Simulation summary

amorphous InGaZnO4 with 6.9 OH per nm², etch step HBr(g) → Br (held as an anion, near the surface but with no covalent bond to it) + H (on 1 O) (HBr splitting its H-Br bond, starting over Ga and O), 1.16 nm² cell; RPBE//r2SCAN+rVV10 (remark: not checked against measurements; one patch of a glass that a learned potential made; other bonds change too; the surface is metastable, as it has a lower form); net energy change ΔE from infinitely separated reactants to the lowest-energy product structure found for the same dissociation (whether or not bonded as in the equation): -1.47 eV